1. gas-phase dissociative electron attachment e⁻ + Zr(NMe2)(OH) → Zr(OH) + NMe2⁻: r²SCAN-D4//ωB97X-D3(BJ) (remark: not checked against measurements; a ground state's spin is unsure) 0 K thermochemical limit for the reaction 3.33 eV
2. fluorinated α-Al2O3(0001), with 15.3 F per nm², reaction Al* + 3 F* + 3 SiBr4(g) → Al vacancy + AlBr3(g) + 3 SiFBr3(g) at a top Al atom (originally bonded to 3 O and 3 F), 1.37 nm² cell: ωB97M-V//r²SCAN+rVV10 (remark: r2SCAN+rVV10 missed its lab check on which materials etch) overall ΔE per removed atom 3.72 eV
3. vapor-phase ligand metathesis of MoO2Br2 with Zn(C2H5)2 giving MoO2(C2H5)Br and Zn(C2H5)Br: ωB97X-D3(BJ) d(Mo-Br) for the reacting bond of reactant 1 2.38 Å, Mayer bond order of the first reactant's reacting molybdenum–bromine bond 1.03, Hirshfeld charge q_Mo in reactant 1 0.83 e, d(Zn–C) of the reacting bond in the second reactant 1.96 Å, Mayer bond order of the reacting Zn-C bond in the second reactant 0.97, q_Hirshfeld(Zn) in reactant 2 0.48 e
4. PSG with a 1:8 P:Si atomic ratio (modeled as Si32P4O74), one Kr atom, transition state at the bottleneck of one cell, in a ring of 9 Si, 1 P and 10 O atoms, centered 2.29 Å from the nearest atom of the unperturbed glass, shortest contact Kr–O 2.78 Å: r²SCAN+rVV10 (remark: the glass is a bond-switching model) harmonic wavenumber ν̃ of the highest-frequency guest mode in a rigid glass matrix 180 cm⁻¹, 2nd highest harmonic normal-mode frequency of the gas species with the glass network fixed 110 cm⁻¹
5. graphite cut parallel to the (0001) plane, one impact of a neutral 36 eV Ar atom, incidence ⊥ surface, two top-layer C atoms 0.08 and 1.36 Å off the incident axis, slab T = 0 K, depth from the top host atom (+ below, − above): r²SCAN molecular dynamics (remark: one trajectory, not a mean) kinetic energy of the substrate at t = 1 fs 0.00 eV, kinetic energy of the substrate at t = 5.9 fs 0.00 eV, kinetic energy of the substrate at t = 10.9 fs 0.05 eV, kinetic energy of the substrate at t = 16.2 fs 1.11 eV, kinetic energy of the substrate at t = 21.7 fs 7.54 eV, kinetic energy of the substrate at t = 24.6 fs 12.64 eV
6. LaCu2Si2 (space group I4/mmm), r2SCAN structure: PBEsol product of bulk resistivity and electron mean free path for current along a, with constant mean free path 16.2 ×10⁻¹⁶ Ω m², ρλ along the c axis at constant λ 13.4 ×10⁻¹⁶ Ω m², ρλ (constant λ, from direction-averaged σ) 15.1 ×10⁻¹⁶ Ω m²
7. pristine Ru(0001), reaction Hf(NMe2)4 → Hf(NMe2)3* + NMe2* (Hf(NMe2)4 = tetrakis(dimethylamido)hafnium) at a full inhibitor layer of trimethylamine (bound by NMe3 → C3H8N* + ½ H2; 3.2 per nm²), less one molecule per cell,, in-plane cell area 1.57 nm²: optB88-vdW//r²SCAN+rVV10 (remark: not checked against measurements; the inhibitors move aside, over an unknown barrier) energy change of reaction from isolated reactants to adsorbed products -0.45 eV
8. gaseous ZrFCl2⁻, singlet, anion of: dichlorofluorozirconium: r²SCAN-D4//ωB97X-D3(BJ) (remark: a ground state's spin is unsure) E(triplet) − E(singlet) -0.02 eV
9. gas-phase reaction TiH(OMe)3 → Ti(OMe)3 + H: a collision-limit estimate on r²SCAN-D4//PBE0-D3(BJ) (remark: not checked against measurements) upper-limit estimate of log10(k_∞ / s⁻¹) at T = 200 °C -10.4, upper-limit estimate of log10(k_∞ / s⁻¹) at T = 300 °C -5.4, upper-limit estimate of log10(k_∞ / s⁻¹) at T = 400 °C -1.8
10. Cl_O defect in a-In-Ga-Zn-O with a cation ratio of In:Ga:Zn = 2:1:1, original O coordination: 1 Ga at 1.87 Å, 2 Zn at 2.00 and 2.09 Å, 1 In at 2.06 Å, electron chemical potential at the CBM, referred to half a molecule each of Cl2 and O2: DD-PBE0 (remark: a learned potential made the glass; not checked against measurements; one site in one model; may include the glass's own relaxation) ΔE_f (charge +1) 2.76 eV, ΔE_f (charge -1) 3.33 eV
11. Sr-doped rock-salt MgO (1 Sr replacing Mg in 16 formula units), stress-free, space group Im-3m, pseudocubic axes a ≤ b ≤ c: LDA (remark: not checked against measurements) unit-cell dimension a 4.241 Å, b-axis length 4.241 Å, c lattice parameter 4.241 Å, formula unit volume V_fu 19.07 Å³
12. the gas-phase reaction Ru(C2H5)Cp(CO)2 + Si(NH2)4 → Ru(NHSi(NH2)3)Cp(CO)2 + C2H6, second reactant: a molecular model of an amino group; surface modeled: silicon nitride: PBE0-D3(BJ)//ωB97X-D3(BJ) (remark: not checked against measurements; another of the model's groups binds in the highest saddle, which may lie too low) H(TS) − H(separated reactants) at 298 K on the singlet (S = 0) surface 147.0 kJ mol⁻¹
13. Al-doped, O-deficient tetragonal Hf0.5Zr0.5O2 (P42/nmc) with Al on 6.25% of cation sites and compensating vacancies on 1.56% of O sites, coherent with the (111) plane of the polar phase at -2% biaxial strain, in its own most stable orientation, one SQS supercell (Hf15Zr15Al2O63): r²SCAN+rVV10 (remark: the tetragonal cell is distorted, and is tetragonal only on average) Al effective coordination number 4.2, average bond length of Al 1.835 Å, Hf effective coordination number 6.3, average bond length of Hf 2.115 Å, Zr effective coordination number 6.6, average bond length of Zr 2.144 Å
14. gas-phase reaction AlMe2(SiH3) → AlMe2 + SiH3: a collision-limit estimate on r²SCAN-D4//PBE0-D3(BJ) (remark: not checked against measurements) upper-limit estimate of log10(k_∞ / s⁻¹) at T = 200 °C -13.3, upper-limit estimate of log10(k_∞ / s⁻¹) at T = 300 °C -8.0, upper-limit estimate of log10(k_∞ / s⁻¹) at T = 400 °C -4.3
15. unsupported 8-cation-layer (001) slab cleaved from ferroelectric o-HfO2 (Pca21), P ∥ c, 2 H2O(ads) per face and 1 H⁺ transferred (+ face → − face) per 26 Å² cell: one-shot HSE06 on r²SCAN+rVV10 orbitals and geometries (remark: this method missed its lab check; sensitive to the arrangement of H; the k-mesh can miss a band edge) ionization energy from the bulk VBM at the positive polar surface 6.91 eV, ionisation energy from the bulk band edge (polarisation's negative face) 5.99 eV
16. TiN(001)/a-HfO2/TiN(001) MIM structure with 5.2 added oxygen atoms per nm², Hf atom (bonded to 7 O at 2.04 to 2.27 Å; bonded to the added O; 3.2 Å into the amorphous HfO2 from the electrode's outer plane) at interstitial O (1.5 Å into the amorphous HfO2 from the electrode's outer plane) in a stack: r2SCAN (remark: one small model of the interface; the stack has a lower, rebuilt form; includes a wider rearrangement of the stack; atoms move off their sites) ground-state net Bader charge on the hafnium atom 2.70 e, core-hole-induced increase in on-site electron occupation for bands within about 1 eV of E_F 0.11